formula & space group & system & method & remark & result & measured \\
\hline
InAlO3 & P6_3/mmc, hexagonal & - & GW (G0W0 from PBE) & - & calculated direct band gap 4.132 eV & - \\
HfTi3O8 & Cm & -3.6% biaxial strain in the (001) plane & revPBE & - & calculated direct band gap 3.347 eV & - \\
SnReS2Se2 & P3m1, trigonal & - & DFT (LDA) & doubtful: it includes the strain energy of another functional's geometry & enthalpy of formation -0.17 eV atom⁻¹ & - \\
MoSSe & P-6m2 & -2% biaxial strain in the (0001) plane & DFT (LDA) & - & volume per atom 17.5 A^3/atom & - \\
RbNaTa2O6 & P4/mmm & on the lattice of KNaTa2O6 & DFT-PBEsol & - & calculated band-gap energy 2.13 eV & - \\
Li2NbO2 & C2/m, monoclinic & - & DFT-PBE & doubtful: it includes the strain energy of another functional's geometry & enthalpy of formation -1.83 eV atom⁻¹ & - \\
LaY & P-6m2, hexagonal & at 8 gigapascals & PET-MAD-S 1.6 (machine-learned potential) & - & frequency of the lowest Γ-point optical mode (negative values denote imaginary frequencies) 66.64 cm^-1 & - \\
PbHgSSe & P3m1, trigonal & - & DFT-PBE & - & mass density 6.425 g/cc; mean nearest-neighbour distance 2.733 angstrom; length of lattice vector a 4.444 angstrom; cell parameter along the c axis 23.52 angstrom; avg. NN distance at the Hg site (4 neighbors) 2.703 angstrom & - \\
ordered BaSe0.5S0.5 & P4/mmm, tetragonal & biaxially strained by +3.6% in the (001) plane & MACE-MPA-0+D3(BJ) (machine-learned potential) & - & strain energy 26.46 meV atom⁻¹; mean biaxial stress (tension positive) 3.130 GPa & - \\
K3Sb2Cl9 & P321 & -1.5% biaxial strain in the (0001) plane & DFT (r2SCAN) & - & volume per atom 31.6 A^3/atom & - \\
Au & Fm-3m, cubic & - & SevenNet-l3i5 (machine-learned potential) & - & bulk modulus 139 GPa & bulk modulus = 166 GPa (fcc) \\
HfSnTe2Se2 & - & sheet & hybrid DFT (HSE06) & - & calculated band-gap energy 0.00 eV & - \\
CsPtNiF6 & Imma & - & PBE+U & - & maximum atom-resolved spin moment 1.840 Bohr magnetons & - \\
Hf9MnO20 & C2/m, monoclinic & - & DFT (r2SCAN) & - & maximum atom-resolved spin moment 2.950 Bohr magnetons & - \\
Eu2Ru5Ga9 & I4/mmm, tetragonal & - & PBE+U & - & length of lattice vector a 6.246 angstrom; cell parameter along the c axis 13.70 angstrom & - \\
Mg2SnBr6 & - & 2D sheet, strained -1.5% along both in-plane axes & DFT-PBE & - & IP 6.33 eV & - \\